Simulation summary

Compound, Method, Remark, Result
gas-phase reaction TiF4(C2H4) → TiF4 + C2H4, PBE0-D3(BJ), a ligand is only loosely held, Ti-C internuclear distance to the outgoing ligand in the undissociated reactant 3.162 Å; total Mayer-Wiberg bond order to the leaving ligand 0.10; Bader charge of the leaving ligand in the reactant 0.04 e; electronic dissociation energy with fragments kept at their geometries in the reactant 28 kJ/mol
gas-phase reaction Ti(nBu)(NMe2)3 → Ti(NMe2)3 + nBu, PBE0-D3(BJ), -, Ti-C internuclear distance to the outgoing ligand in the undissociated reactant 2.117 Å; total Mayer-Wiberg bond order to the leaving ligand 0.76; reciprocal of the compliance constant of the bond that breaks 168 N/m; Bader charge of the leaving ligand in the reactant -0.53 e; electronic dissociation energy with fragments kept at their geometries in the reactant 314 kJ/mol
gas-phase reaction Ti(NMe2)4(CO) → Ti(NMe2)4 + CO, PBE0-D3(BJ), a ligand is only loosely held, Ti-C internuclear distance to the outgoing ligand in the undissociated reactant 3.462 Å; total Mayer-Wiberg bond order to the leaving ligand 0.03; Bader charge of the leaving ligand in the reactant -0.03 e; electronic dissociation energy with fragments kept at their geometries in the reactant 19 kJ/mol